Calculated properties

r2SCAN predicts that Lu3Y [P63/mmc] has a crystallographic density Dx of 8.38 g/cm^3, an E_hull (compound itself excluded from the hull) of 8 meV/atom, a cohesive energy (E_coh) of 4.27 eV per atom and an electronic DOS g(EF) of 0.83 per eV per atom.